With r2SCAN, we obtain for an In atom (bonded to 5 O; 3.43 Å from the defect) at an O vacancy (charge 0; the missing O was bonded to 4 In; nearest metals In at 2.0 Å, In at 2.2 Å, In at 2.5 Å, In at 2.5 Å and In at 3.4 Å) in amorphous In2O3 (remark: such values missed their lab check, which had only other elements; a learned potential made the glass; it may ionize in a larger cell) a ¹¹⁵In nuclear quadrupole coupling constant (C_Q) of 262 MHz and an electric field gradient asymmetry parameter of 0.12.
Calculations on a single Co adatom at a close-packed step of V(110) with r²SCAN+rVV10 (remark: the adatom is metastable, as it's lower once it enters or rearranges the surface; the program warned about an electronic state; functionals disagree on its spin) yield an adatom energy at the step bottom relative to the terrace of -0.369 eV.
Calculations on an unbroken Ge-Si bond near the SiO2-on-Ge(001) interface (interface 2, depth 0.2 Å into a-SiO2, CN(Ge) = 2, CN(O) = 1, CN(Si) = 1) with HISS (remark: one site in one model; a metastable level in HSE06; includes a wider rearrangement of the stack; the defect moves or rebonds away from this site; not converged with the cell's size; the same calculation in HSE06 missed its lab check) yield a +2/+1 CTL with respect to the VBM of Ge of 0.01 eV.
Calculations on a neutral 180° domain wall in SnS-type monolayer SnGeSe2 with Ge and Se on top and Sn and Se at the bottom (starting geometry with the wall between two rows, 2 walls in 6 unit cells) with LDA (remark: not checked against measurements; the wall may be at a saddle, and functionals differ widely) yield a DW energy E_DW (negative if the striped state is preferred) of 25.81 meV/Å and a maximum polar displacement between domain walls normalized to the single-domain value of 0.89.